Calculated properties

Q: What does PBEsol give for Zr3AlC (space group Cmcm)?
A: The ΔHf is -0.6 eV per atom.

Task: estimate the PBEsol result for the (100) facet of CoCu5Al (space group I4mm) (3.9 Å slab).
Answer: net spin moment 0.2 Bohr magnetons per atom

Q: What does r2SCAN+rVV10 give for TiSnPt2S8 (space group P2/m)?
A: The cell length a is 6.201 Å, the lattice constant b is 3.544 Å and the c-axis lattice parameter is 10.89 Å.

Q: What does SevenNet-0 (machine-learned potential) give for CrTi2NbN4 (space group P2/m)?
A: The cell volume per atom is 10 A^3/atom.